Calculated properties

Calculations on iridium (Ir) (Fm-3m, no. 225) (triaxial tension, σ1 = σ2 = σ3) with RPBE (remark: past the first instability in r2SCAN) yield a hydrostatic tensile stress at a mean linear strain of 8% of 41.6 GPa, a hydrostatic tensile stress at a mean linear strain of 10% of 44.4 GPa, a hydrostatic tensile stress at a mean linear strain of 12% of 45.5 GPa, a hydrostatic tensile stress at a mean linear strain of 14% of 45.4 GPa and a hydrostatic tensile stress at a mean linear strain of 16% of 44.4 GPa.

With PBEsol, we obtain for lithium tantalate (LiTaO3) (R3c, no. 161) (LiNbO3-type structure, in hydrostatic tension) a hydrostatic tensile stress at a mean linear strain of 8% of 10.0 GPa.

Calculations on carbon (C) (Fd-3m, no. 227) (triaxial tension, σ1 = σ2 = σ3) with RPBE yield a hydrostatic tensile stress at a mean linear strain of 12% of 73.1 GPa, a hydrostatic tensile stress at a mean linear strain of 14% of 75.7 GPa, a hydrostatic tensile stress at a mean linear strain of 16% of 76.7 GPa, a hydrostatic tensile stress at a mean linear strain of 18% of 76.5 GPa, a hydrostatic tensile stress at a mean linear strain of 20% of 75.3 GPa and a hydrostatic tensile stress at a mean linear strain of 22% of 73.3 GPa.

With PBEsol, we obtain for tantalum (Ta) (Im-3m, no. 229) (triaxial tension, σ1 = σ2 = σ3) a hydrostatic tensile stress at a mean linear strain of 0.8% of 4.76 GPa, a hydrostatic tensile stress at a mean linear strain of 2% of 11.0 GPa, a hydrostatic tensile stress at a mean linear strain of 4% of 19.6 GPa and a hydrostatic tensile stress at a mean linear strain of 6% of 26.0 GPa.

Calculations on silicon (Si) (Fd-3m, no. 227) (triaxial tension, σ1 = σ2 = σ3) with RPBE yield a hydrostatic tensile stress at a mean linear strain of 12% of 13.1 GPa, a hydrostatic tensile stress at a mean linear strain of 14% of 13.3 GPa, a hydrostatic tensile stress at a mean linear strain of 16% of 13.2 GPa and a hydrostatic tensile stress at a mean linear strain of 18% of 12.9 GPa.

Calculations on aluminum nitride (AlN) (P6_3mc, no. 186) (wurtzite, under hydrostatic tensile stress) with PBEsol yield a hydrostatic tensile stress at a mean linear strain of 12% of 34.5 GPa and a hydrostatic tensile stress at a mean linear strain of 14% of 35.5 GPa.

With r2SCAN, we obtain for gallium arsenide (GaAs) (F-43m, no. 216) (triaxial tension, σ1 = σ2 = σ3) a hydrostatic tensile stress at a mean linear strain of 12% of 11.0 GPa, a hydrostatic tensile stress at a mean linear strain of 14% of 11.1 GPa, a hydrostatic tensile stress at a mean linear strain of 16% of 11.1 GPa and a hydrostatic tensile stress at a mean linear strain of 18% of 10.9 GPa.

Calculations on TiN (Fm-3m) (in hydrostatic tension) with r2SCAN (remark: run without spin, though a magnetic state lies lower at the highest stress; past the first instability in r2SCAN) yield a hydrostatic tensile stress at a mean linear strain of 6% of 35.7 GPa, a hydrostatic tensile stress at a mean linear strain of 8% of 41.8 GPa, a hydrostatic tensile stress at a mean linear strain of 10% of 46.0 GPa, a hydrostatic tensile stress at a mean linear strain of 12% of 48.6 GPa, a hydrostatic tensile stress at a mean linear strain of 14% of 50.1 GPa and a hydrostatic tensile stress at a mean linear strain of 16% of 50.7 GPa.